Simulation summary

CoPSe (P21/c), (100) surface, 5.5 Å film / HSE06 / computed smallest direct gap 0.834 eV
(1 1 0)-oriented HgRbF2Br surface (P21/m), 15.6 Å film / HSE06 / computed smallest direct gap 3.870 eV
(1 1 0)-oriented Cs3BP2 surface (C2/c), 19.8 Å film / HSE06 / computed smallest direct gap 1.840 eV
(0 1 0)-oriented Ge6TeSe5 surface (Cm), 11.9 Å film / rev-vdW-DF2 / computed smallest direct gap 1.058 eV